DFT results

Calculations on an O atom (bonded to 3 In and 1 Zn; to 3 In without the defect; 3.03 Å from the defect) at an O vacancy holding one H (charge -1; as H on metal; the missing O was bonded to 1 In, 1 Ga and 2 Zn; nearest metals Zn at 1.6 Å, In at 2.0 Å, In at 2.2 Å, Zn at 2.3 Å and Ga at 3.0 Å) in amorphous phase of In-Ga-Zn-O with 4:2:3 cation stoichiometry with r²SCAN (remark: such values missed their lab check; a learned potential made the glass; it may ionize in a larger cell; metals trap two of the electrons, and in HSE06 such forms are almost never as stable as charge +1) yield a quadrupole coupling C_Q of ¹⁷O of 3.64 MHz and a field-gradient asymmetry η of 0.60.
Calculations on silver impurity atoms dissolved in nickel monoaluminide (NiAl) (Pm3̄m) (rich conditions defined by equilibrium with the elemental solids or by vacancy formation energies falling to zero, other intermetallic or compound phases disregarded) with PBEsol on r2SCAN geometries (remark: the same calculation in r2SCAN missed its lab check) yield an equilibrium activation energy of diffusion by Al vacancies, from its most stable site (Ni-rich) of 3.01 eV and an equilibrium activation energy of diffusion by Al vacancies, from its most stable site (Al-rich) of 5.09 eV.
With r²SCAN, we obtain for interstitial magnesium diffusion in alpha-alumina (path: the lowest for long-range travel, charge +2) (remark: not checked against measurements) a migration barrier of 2.79 eV, a migration volume (positive if pressure raises the barrier) of 10.2 Å³, a slope of the migration barrier with tensile biaxial strain in the (001) plane of -31 meV/%, a slope of the migration barrier with tensile strain under uniaxial stress along [100] (minimum over orientations) of -36 meV/% and a slope of the migration barrier with tensile strain under uniaxial stress along [100] (maximum over orientations) of 10 meV/%.
With PBE0-D3(BJ)//ωB97X-D3(BJ), we obtain for the gas-phase dissociative ionization e⁻ + HfF3(NH2) → HfF2(NH2)⁺ + F + 2 e⁻ (remark: not checked against measurements) a thermochemical threshold energy at 0 K of 13.93 eV.